Calculated properties

Calculations on Mg2Hg2SSe3 (P3m1) with MACE-MPA-0 (machine-learned potential) (remark: without LO-TO splitting) yield a top optical phonon of 321 cm⁻¹.

With rVV10, we obtain for C10H14O4Pt (P-1) (at 1.5 GPa) (remark: without LO-TO splitting) a top optical phonon of 3129 cm⁻¹.

With MACE-MPA-0 (machine-learned potential), we obtain for CaIn3 (Pm-3m) (remark: without LO-TO splitting) a top optical phonon of 159 cm⁻¹.

Calculations on Ni5Ti (#65) with MEAM (force field) (remark: without LO-TO splitting) yield a top optical phonon of 342 cm⁻¹.

Calculations on LuAuPd4 (F-43m) with PET-OMat-S (machine-learned potential) (remark: without LO-TO splitting) yield a top optical phonon of 301 cm⁻¹.

Calculations on Ag4Ca2In3Mg (#115) with PET-MAD-S 1.6 (machine-learned potential) (remark: without LO-TO splitting) yield a top optical phonon of 229 cm⁻¹.

With PBEsol, we obtain for CrO4S (#15) (remark: without LO-TO splitting) a top optical phonon of 1128 cm⁻¹.

Calculations on Ga2Lu9Zn (#65) with r2SCAN (remark: without LO-TO splitting) yield a top optical phonon of 158 cm⁻¹.

With SevenNet-0 (machine-learned potential), we obtain for CoRu3V4 (#123) (remark: without LO-TO splitting) a top optical phonon of 260 cm⁻¹.

With SevenNet-l3i5 (machine-learned potential), we obtain for ordered PdGe0.5Si0.5 (#51) (remark: without LO-TO splitting) a top optical phonon of 305 cm⁻¹.

With MACE-MPA-0 (machine-learned potential), we obtain for CaHfN2O8 (P-3) (remark: without LO-TO splitting) a top optical phonon of 975 cm⁻¹.

Calculations on RuRh3Co2 (P3m1) with PET-OMat-S (machine-learned potential) (remark: without LO-TO splitting) yield a top optical phonon of 254 cm⁻¹.